Computed values

rev-vdW-DF2 run on reaction Ir(MeCp)(chd)* → Ir(chd)* + (MeCp)* on Ir(111) precovered with 5.6 CO per nm², 1.61 nm² cell, chd: 1,3-cyclohexadiene (remark: DFT didn't follow the whole path) finished: Ir-C distance in the transition state (breaking bond) = 2.14 Å, magnitude of the transition state's imaginary frequency (rigid slab) = 81 cm-1, net Bader charge on the adsorbate in the transition state = 0.63 e, zero-point correction to the forward barrier = -0.03 eV